Formula; Case; Method; Remark; Result
tetragonal (P42/nmc) ZrO2 with Mg on 3.12% of the cation sites and Nb on 6.25% of the cation sites; stress-free, one quasi-random Zr29Nb2MgO64 cell; r2SCAN+rVV10; -; "O effective coordination number 3.2; d_mean(O), bond length 2.135 angstrom"
polar orthorhombic Hf0.5Zr0.5O2 (space group 29) with a cation-site Ce fraction of 12.5%; (001) film, in-plane biaxial strain -2%, a single quasi-random Hf14Zr14Ce4O64 configuration; r2SCAN+rVV10; -; "O effective coordination number 3.4; d_mean(O), bond length 2.137 angstrom"
monoclinic P21/c Hf0.5Zr0.5O2 with 6.25% cation-site Al doping and 1.56% of O sites vacant for charge compensation; epitaxially strained to the (001) plane of the polar phase at -3% biaxial strain, in its own lowest-energy orientation, single Hf15Zr15Al2O63 SQS; r2SCAN+rVV10; -; "O effective coordination number 3.3; d_mean(O), bond length 2.088 angstrom"
Ti-doped tetragonal Hf0.5Zr0.5O2 (P42/nmc) with 6.25% of the cation sites substituted; epitaxially strained to the (001) plane of the polar phase at +1% biaxial strain, in its own lowest-energy orientation, single Hf15Zr15Ti2O64 SQS; r2SCAN+rVV10; the tetragonal cell is distorted, and is tetragonal only on average; "O effective coordination number 3.1; d_mean(O), bond length 2.111 angstrom"
HfO2 + 3.12 at.% Sc + 3.12 at.% Ta (cation basis), orthorhombic Pbca, antipolar; σ = 0, single SQS configuration, Hf30ScTaO64; r2SCAN+rVV10; -; "O effective coordination number 3.4; d_mean(O), bond length 2.128 angstrom"
co-substituted orthorhombic HfO2 (space group Pbcn, No. 60) with cation-site occupancies of 6.25% Al and 3.12% Si and 1.56% of the O sublattice unoccupied to balance the charge; σ = 0, single SQS configuration, Hf29Al2SiO63; r2SCAN+rVV10; -; "O effective coordination number 2.8; d_mean(O), bond length 2.048 angstrom"
P42/nmc tetragonal HfO2 containing 6.25% aluminum and 6.25% tantalum on the metal sites; epitaxially strained to the (001) plane of the polar phase at -2% biaxial strain, in its own lowest-energy orientation, single Hf28Al2Ta2O64 SQS; r2SCAN+rVV10; the tetragonal cell is distorted, and is tetragonal only on average; "O effective coordination number 3.1; d_mean(O), bond length 2.081 angstrom"
Gd/F co-doped Hf0.5Zr0.5O2 (antipolar o-phase, Pbca, 3.12% Gd on cation sites, 1.56% F on anion sites); σ = 0, single SQS configuration, Zr16Hf15GdO63F; r2SCAN+rVV10; -; "O effective coordination number 3.4; d_mean(O), bond length 2.142 angstrom; F effective coordination number 3.0; d_mean(F), bond length 2.216 angstrom"
monoclinic (P21/c) HfO2 with Al on 6.25% of the cation sites and V on 6.25% of the cation sites; stress-free, one quasi-random Hf28Al2V2O64 cell; r2SCAN+rVV10; -; "O effective coordination number 3.1; d_mean(O), bond length 2.070 angstrom"
tetragonal (P42/nmc) Hf0.5Zr0.5O2 with Eu on 6.25% of the cation sites and compensating vacancies on 1.56% of the O sites; stress-free, one quasi-random Hf15Zr15Eu2O63 cell; r2SCAN+rVV10; -; "O effective coordination number 3.4; d_mean(O), bond length 2.152 angstrom"
monoclinic (P21/c) ZrO2 with Gd on 6.25% and Sc on 6.25% of cation sites and compensating vacancies on 3.12% of O sites; σ = 0, single SQS configuration, Zr28Gd2Sc2O62; r2SCAN+rVV10; -; "O effective coordination number 3.4; d_mean(O), bond length 2.143 angstrom"
P42/nmc tetragonal ZrO2 containing 12.5% aluminum and 6.25% molybdenum on the metal sites; σ = 0, single SQS configuration, Zr26Al4Mo2O64; r2SCAN+rVV10; the tetragonal cell is distorted, and is tetragonal only on average; "O effective coordination number 2.9; d_mean(O), bond length 2.061 angstrom"
Si:Hf0.5Zr0.5O2 in the antipolar Pbca phase, 6.25 cation% Si; epitaxially strained to the (111) plane of the polar phase at -2% biaxial strain, in its own lowest-energy orientation, single Hf15Zr15Si2O64 SQS; r2SCAN+rVV10; -; "O effective coordination number 3.2; d_mean(O), bond length 2.088 angstrom"
antipolar Pbca phase of HfO2 with 6.25% of the cations replaced by Y, another 6.25% by Sc and 3.12% of the O atoms removed for charge compensation; σ = 0, single SQS configuration, Hf28Y2Sc2O62; r2SCAN+rVV10; -; "O effective coordination number 3.4; d_mean(O), bond length 2.128 angstrom"
tetragonal (P42/nmc) ZrO2 with La on 6.25% of the cation sites and Ta on 6.25% of the cation sites; clamped to the polar phase's (001) plane at +2% biaxial strain, in its own lowest orientation, one quasi-random Zr28La2Ta2O64 cell; r2SCAN+rVV10; the tetragonal cell is distorted, and is tetragonal only on average; "O effective coordination number 2.9; d_mean(O), bond length 2.128 angstrom"
tetragonal (P42/nmc) Hf0.5Zr0.5O2 with Ce on 25% of the cation sites; stress-free, one quasi-random Hf12Zr12Ce8O64 cell; r2SCAN+rVV10; -; "O effective coordination number 3.4; d_mean(O), bond length 2.184 angstrom"
HfO2 + 6.25 at.% In + 6.25 at.% Nb (cation basis), orthorhombic Pbca, antipolar; σ = 0, single SQS configuration, Hf28In2Nb2O64; r2SCAN+rVV10; -; "O effective coordination number 3.4; d_mean(O), bond length 2.128 angstrom"
polar Pca2₁ phase of ZrO2 with 6.25 cat.% Y and 6.25 cat.% Ta; epitaxially strained to the (001) plane of the polar phase at +2% biaxial strain, in its own lowest-energy orientation, single Zr28Y2Ta2O64 SQS; r2SCAN+rVV10; -; "O effective coordination number 3.3; d_mean(O), bond length 2.148 angstrom"
boron-doped tetragonal Hf0.5Zr0.5O2 (space group P42/nmc) with B on 6.25% of its cation sites and compensating vacancies on 1.56% of its O sites; σ = 0, single SQS configuration, Hf15Zr15B2O63; r2SCAN+rVV10; the tetragonal cell is distorted, and is tetragonal only on average; "O effective coordination number 3.1; d_mean(O), bond length 2.062 angstrom"
monoclinic P21/c Hf0.5Zr0.5O2 with 12.5% cation-site La doping and 3.12% of O sites vacant for charge compensation; epitaxially strained to the (001) plane of the polar phase at -2% biaxial strain, in its own lowest-energy orientation, single Hf14Zr14La4O62 SQS; r2SCAN+rVV10; -; "O effective coordination number 3.2; d_mean(O), bond length 2.124 angstrom"
ZrO2:La,Nb (6.25 and 6.25 cat%, respectively) in the monoclinic P21/c phase; epitaxially strained to the (001) plane of the polar phase at +2% biaxial strain, in its own lowest-energy orientation, single Zr28La2Nb2O64 SQS; r2SCAN+rVV10; -; "O effective coordination number 3.3; d_mean(O), bond length 2.141 angstrom"
non-polar orthorhombic (Pbcn) HfO2 with Sc on 12.5% of the cation sites and Nb on 12.5% of the cation sites; stress-free, one quasi-random Hf24Sc4Nb4O64 cell; r2SCAN+rVV10; -; "O effective coordination number 2.9; d_mean(O), bond length 2.065 angstrom"
antipolar orthorhombic Pbca Hf0.5Zr0.5O2 with a calcium cation fraction of 3.12% and a compensating oxygen-vacancy concentration of 1.56% of O sites; epitaxially strained to the (001) plane of the polar phase at +2% biaxial strain, in its own lowest-energy orientation, single Zr16Hf15CaO63 SQS; r2SCAN+rVV10; -; "O effective coordination number 3.4; d_mean(O), bond length 2.149 angstrom"
P42/nmc tetragonal HfO2 containing 3.12% lutetium and 3.12% niobium on the metal sites; σ = 0, single SQS configuration, Hf30LuNbO64; r2SCAN+rVV10; -; "O effective coordination number 3.3; d_mean(O), bond length 2.133 angstrom"
monoclinic (P21/c) Hf0.5Zr0.5O2 with Er on 18.8% of the cation sites and compensating vacancies on 4.69% of the O sites; stress-free, one quasi-random Hf13Zr13Er6O61 cell; r2SCAN+rVV10; -; "O effective coordination number 3.4; d_mean(O), bond length 2.143 angstrom"
polar Pca2₁ phase of HfO2 with 3.12 cat.% Y and 3.12 cat.% Ta; σ = 0, single SQS configuration, Hf30YTaO64; r2SCAN+rVV10; -; "O effective coordination number 3.4; d_mean(O), bond length 2.129 angstrom"
tetragonal (P42/nmc) Hf0.5Zr0.5O2 with Ga on 6.25% of the cation sites and compensating vacancies on 1.56% of the O sites; clamped to the polar phase's (111) plane at -3% biaxial strain, in its own lowest orientation, one quasi-random Hf15Zr15Ga2O63 cell; r2SCAN+rVV10; the tetragonal cell is distorted, and is tetragonal only on average; "O effective coordination number 3.2; d_mean(O), bond length 2.111 angstrom"
antipolar Pbca phase of ZrO2 with 3.12% of the cations replaced by La, another 3.12% by Ga and 1.56% of the O atoms removed for charge compensation; σ = 0, single SQS configuration, Zr30LaGaO63; r2SCAN+rVV10; -; "O effective coordination number 3.4; d_mean(O), bond length 2.142 angstrom"
antipolar Pbca phase of ZrO2 with 6.25% of the cations replaced by Y, another 3.12% by Si and 1.56% of the O atoms removed for charge compensation; σ = 0, single SQS configuration, Zr29Y2SiO63; r2SCAN+rVV10; -; "O effective coordination number 3.2; d_mean(O), bond length 2.116 angstrom"
P42/nmc tetragonal HfO2 containing 3.12% gadolinium and 3.12% tantalum on the metal sites; σ = 0, single SQS configuration, Hf30GdTaO64; r2SCAN+rVV10; -; "O effective coordination number 3.2; d_mean(O), bond length 2.133 angstrom"
Mn-doped polar orthorhombic Hf0.5Zr0.5O2 (Pca2₁) with Mn on 6.25% of cation sites and charge-compensating vacancies on 3.12% of O sites; σ = 0, single SQS configuration, Hf15Zr15Mn2O62; r2SCAN+rVV10; -; "O effective coordination number 3.4; d_mean(O), bond length 2.132 angstrom"
Gd-doped polar orthorhombic Hf0.5Zr0.5O2 (Pca2₁) with Gd on 12.5% of cation sites and charge-compensating vacancies on 3.12% of O sites; σ = 0, single SQS configuration, Hf14Zr14Gd4O62; r2SCAN+rVV10; -; "O effective coordination number 3.3; d_mean(O), bond length 2.146 angstrom"